{"formula": "tetragonal P42/nmc Hf0.5Zr0.5O2 with Cd substituting 3.12% of the cation sites and charge-compensating vacancies on 1.56% of the O sites", "case": "stress-free, one quasi-random Zr16Hf15CdO63 cell", "xc": "r2SCAN+rVV10", "Z*(Cd), mean [e]": 2.55, "Z*(Hf), mean [e]": 5.28, "Z*(Zr), mean [e]": 5.40, "Z*(O), mean [e]": -2.67}
{"formula": "0.781 at.% Tl-substituted Ge (Fd-3m, impurity density 3.4×10²⁰ cm⁻³)", "case": "periodic array of neutral dopants, at the undoped r2SCAN lattice, no spin-orbit coupling, conduction band edge taken at L", "xc": "TASK on r2SCAN geometries", "remark": "not checked against measurements", "E_VBM − EF (pristine host, rigid bands, equal hole concentration) [eV]": 0.235, "DOS(EF) of the pristine host under equivalent rigid-band hole doping [per eV per cm³]": 2.3e+21}
{"formula": "beta-Si3N4", "case": "oxygen–oxygen complex (O_N–O_i), charge -1, Cs symmetry", "xc": "PBEsol at r2SCAN's lattice", "remark": "the structure may be metastable in r2SCAN", "⟨d(O–Si)⟩ (2 neighbors, defect O with the larger minimum O–Si distance) [Å]": 1.650, "minimum O-Si bond distance at the defect site [Å]": 1.614}
{"formula": "wet-etch reaction in which HF in water breaks the Si-Si bond of silicon modeled as a SiH(OH)2-SiH3 cluster", "case": "3 further explicit waters, etchant at 1 mol/L, an alternative to the lowest path found, associative path", "xc": "ωB97M-V/C-PCM//B3LYP-D4", "remark": "this method missed its lab check", "activation free energy at 25 °C (largest rise from the reactants or any earlier minimum) [kJ mol⁻¹]": 89.9}
{"formula": "reconstructed fluorinated rutile TiO2(110) surface with terminal and bridging F, after adsorption of 7.0 HF/nm²", "case": "removal of one surface atom as H2O(g), 1.15 nm² cell", "xc": "r2SCAN+rVV10", "remark": "not checked against measurements; a rebuilt layer, which a real surface needn't reach; an upper bound; sensitive to the slab's thickness", "minimum removal energy over the sites sampled, any ligands coming from the surface [eV]": 1.34}
{"formula": "van der Waals stack of 3 MoS2 monolayers in AbA/BcB/AbA registry", "case": "sites lettered from the bottom, anions in capitals, doped by two symmetric gates, carriers at 300 K, atoms held fixed", "xc": "rev-vdW-DF2 with spin-orbit coupling", "remark": "not checked against measurements", "carrier density in layer 1 from the bottom normalized to the total of 0.3×10¹³ holes/cm²": 0.20, "carrier density in layer 2 from the bottom normalized to the total of 0.3×10¹³ holes/cm²": 0.61, "carrier density in layer 3 from the bottom normalized to the total of 0.3×10¹³ holes/cm²": 0.20, "fraction of the 2DEG in layer 1 from the bottom at sheet density ns = 0.3×10¹³ cm⁻²": 0.31, "fraction of the 2DEG in layer 2 from the bottom at sheet density ns = 0.3×10¹³ cm⁻²": 0.38, "fraction of the 2DEG in layer 3 from the bottom at sheet density ns = 0.3×10¹³ cm⁻²": 0.31}
{"formula": "S-site-doped 2H-WS2 (P63/mmc) with an atomic ratio N/(S + N) of 1.56% (5.7×10²⁰ cm⁻³)", "case": "bulk layered crystal, periodic array of neutral dopants, at the undoped r2SCAN+rVV10 lattice, no spin-orbit coupling", "xc": "r2SCAN on r2SCAN+rVV10 geometries", "remark": "the same calculation in HSE06 missed its lab check", "rigid-band optical effective mass of the undoped host along the c axis at the same hole density [m₀]": 0.928, "rigid-band in-plane (⊥ c) optical effective mass of the undoped host at the same hole density [m₀]": 0.704}
{"formula": "Ag on the Ti site at the (011) twin boundary in C54 TiSi2", "case": "substituting on the most compressed Ti site, one solute atom per 1.13 nm², with a the shortest axis and c the longest", "xc": "r2SCAN", "remark": "not checked against measurements", "ΔE_seg from a substitutional site in bulk TiSi2 (negative = attractive) [eV]": 0.25}
{"formula": "gaseous InBr3(NCMe)⁺", "case": "doublet, cation of: (acetonitrile)tribromoindium", "xc": "ωB97X-D3(BJ)", "widest Br–In–N angle [°]": 109}
{"formula": "cyclo[C(CH2CH3)(SiI2)CHCHCHCH] adsorbed on Ni/Si-terminated NiSi(010) (axes b < a < c)", "xc": "rev-vdW-DF2", "remark": "some starts fell apart, so it may be short-lived", "net Bader charge of the adsorbate [e]": -1.18, "work function change upon adsorption at one adsorbate per 1.73 nm² [eV]": -0.62, "highest harmonic wavenumber of the adsorbate [cm^-1]": 3080}
{"formula": "isolated slab with 6 metal-atom layers built from bulk ferroelectric Pca21 ZrO2 in the (001) orientation", "case": "polar axis c, with 1 × (O²⁻ added on the positive face and O²⁻ taken off on the negative face) per 27 Å² cell, faces named by its polarization as cut", "xc": "r2SCAN+rVV10", "remark": "not checked against measurements; the film left that phase as it relaxed, and what it became depends on the search", "slab energy in excess of the bulk crystal divided by the total area of both surfaces [J m-2]": 1.910, "energy difference E − Em (m: bulk monoclinic P21/c phase) [meV per cation]": 565.1, "E_vac(P+ face) − E_vac(P− face) [eV]": -0.27}
{"formula": "reaction cyclo[CCHCHCHCH]* → CHCHCHCHC* on Ru/Si-terminated CsCl-type RuSi(110)", "xc": "r2SCAN+rVV10//rev-vdW-DF2", "remark": "not checked against measurements; the surface itself rearranges", "reaction energy for separately adsorbed reactants and products [eV]": 0.17}
{"formula": "amorphous SiO2 with one OH group to six Si (modelled as Si36O75H6)", "case": "reaction Si-OH + H2 → Si-H + H2O of one molecule with one Si-OH bond, at one 1.6 Å bond picked for a low product, with the attacked Si bonded to 4 O, and the leaving O to 1 H and 1 Si at an angle of 118° to the bond", "xc": "r2SCAN+rVV10", "remark": "the glass is a bond-switching model", "ZPE correction to the energy of the unreacted molecule next to the bond (relative to the free gas and bare glass) [eV]": 0.03, "ΔZPE of reaction (free gas + empty glass → reacted glass + gas-phase by-product) [eV]": 0.15}
{"formula": "missing O atom with 2 H atoms added, near the boundary of amorphous Al2O3 on amorphous In3GaZn2O8", "case": "0.4 Å into the amorphous In3GaZn2O8 from interface 1", "xc": "TASK", "remark": "one site in one model; shallow levels aren't counted; the passivant doesn't stay bonded at the defect", "lowest-formation-energy charge state with the Fermi level at the valence band edge of amorphous In3GaZn2O8 [e]": 4, "thermodynamically stable charge state for EF at the a-In3GaZn2O8 CBM [e]": 2}
{"formula": "reaction 2 Al(CH3)3(g) + 1/2 [CoCl2]2(g) + H2(g) → Co(s) + 2 Al(CH3)2Cl(g) + 2 CH4(g)", "xc": "ωB97M-V with measured sublimation enthalpies", "remark": "this method missed its lab check", "reaction enthalpy at 298 K [eV]": -3.86}
{"formula": "clean (-111)-oriented monoclinic HfO2 surface", "case": "surface Hf atom (bonded to 6 O, and to O of the adsorbate; 1.4 Å below the adsorbate-free surface's top heavy atom; one of 2 alike) beside reacted acetic acid (split into C2H3O2 (on Hf) and H (on O)), coverage 0.76 per nm²", "xc": "PBEsol ΔSCF on r2SCAN+rVV10 geometries", "remark": "its lab check passed, but had no case like this; its calibration, in a metal, may not carry over; other products may be lower; less sure for a transition metal in a compound", "Hf 4f7/2 binding energy (referenced to the vacuum level of the adsorbate-free surface, calibrated to one measured line) [eV]": 21.22}
{"formula": "Ta", "sg": "Im-3m", "case": "freestanding 1.17 nm (110) film, 5 atomic layers, with 6.5 O atoms/nm² adsorbed in an ordered layer on the top face, 300 K, current along [1-1-1]", "xc": "PBEsol on rescaled r2SCAN geometries", "remark": "not checked against measurements", "conductance per unit width in the ballistic limit (Fermi energy shifted by -0.2 eV) [G₀/nm]": 15.6, "conductance per unit width in the ballistic limit (Fermi energy shifted by -0.1 eV) [G₀/nm]": 15.7, "conductance per unit width in the ballistic limit (Fermi energy shifted by +0.1 eV) [G₀/nm]": 15.2, "conductance per unit width in the ballistic limit (Fermi energy shifted by +0.2 eV) [G₀/nm]": 14.6}
{"formula": "amorphous InGaZnO4 of low density (5.24 g/cm³)", "case": "O atom (bonded to 2 In and 2 Zn at 1.99 to 2.63 Å), defect-free, quenched sample 7", "xc": "r2SCAN with semicore states", "remark": "such values missed their lab check; a learned potential made the glass", "¹⁷O NMR quadrupolar coupling parameter C_Q [MHz]": 2.09}
{"formula": "amorphous SiO2 with 4.1 OH per nm²", "case": "Ta atom (in Cl2Ta; bonded to 2 Cl, and to 3 O of the surface) of the adsorbed product of the step O-H* + (O)2TaCl3* → (O)3TaCl2* + HCl (earlier: TaCl5 binds at O-H and loses Cl as HCl, then the grafted group loses Cl as HCl to another O-H), coverage 0.69 per nm²", "xc": "r2SCAN on r2SCAN+rVV10 geometries", "remark": "one small patch, and a learned potential made the glass; the surface is metastable, as it has a lower form; the product may have lower forms", "ground-state QTAIM charge of Ta [e]": 2.78, "Bader charge of Ta with the core hole (hole charge included) [e]": 2.60, "core-hole-induced increase in the adsorbate's Bader electron count (overestimates CT)": 0.69}
{"formula": "aqueous [Ti(C6H8N3O2)(OH)3]", "case": "distorted octahedral, singlet, ligand bound by 1 amine N, 1 carboxyl O and 1 ring N, protonated at ring N; ligand, in any protonation state: L-histidinate", "xc": "ωB97M-V/SMD//B3LYP-D4 with no outer waters", "Wiberg index of the titanium–carboxyl oxygen bond": 0.43, "Ti–N(amino) WBI": 0.35, "Ti–ligand Wiberg bond order (ring N donor)": 0.31, "lowest Wiberg index between titanium and a hydroxo ligand": 0.91, "highest Wiberg bond index (WBI) between Ti and a hydroxide ligand": 0.97}
{"formula": "Ga2O3 (amorphous)", "case": "O atom (bonded to 3 Ga; 3.90 Å from the defect) at interstitial H (charge -1; as a hydroxyl; nearest metals Ga at 2.5 Å, Ga at 2.6 Å, Ga at 2.6 Å, Ga at 2.7 Å and Ga at 3.0 Å)", "xc": "HSE06 on r2SCAN geometries", "remark": "such values missed their lab check; a learned potential made the glass; metals trap two of the electrons, and in HSE06 such forms are almost never as stable as charge +1", "¹⁷O NMR quadrupolar coupling parameter C_Q [MHz]": 3.91}
{"formula": "AlAs", "case": "phosphorus on the aluminum site (PAl), neutral", "xc": "PBEsol", "remark": "from a small supercell, whose images affect the defect strongly; the force constants are rough", "stretching force constant between phosphorus and each of its 4 nearest arsenic atoms [eV/Å²]": 3.2}
{"formula": "Si(001)-2x1:Cl", "case": "reaction GeH2(g) + Cl* → GeH2Cl* (insertion in a surface bond) at a surface Ge atom next to Si, 2.36 nm² cell", "xc": "rev-vdW-DF2//r2SCAN+rVV10", "remark": "not checked against measurements", "ΔE_ads before reaction (negative if bound) [eV]": -0.53, "energy of reaction, from isolated reactants to product [eV]": -1.92}
{"formula": "the aqueous reaction NH3 + Si(OH)3(OSiH3) → Si(OH)3(NH2) + SiH3(OH)", "case": "undissociated molecules at 1 mol/L in pure water, no explicit solvent", "xc": "ωB97M-V/C-PCM//B3LYP-D4", "remark": "checked against only a few measurements", "Gibbs free energy change for the reaction at 25 °C [kJ mol⁻¹]": 55.4}